Computed values

optB88-vdW//r2SCAN+rVV10 gives the reaction HfCl4 → HfCl3* + Cl* at a full inhibitor layer of diethyl sulfide (bound by Et2S → C2H5S* + C2H5*; 2.7 per nm²) on bare W(110) (1.48 nm² cell) (remark: not checked against measurements) a ΔE_rxn (separated reactants → adsorbed products) of -0.76 eV.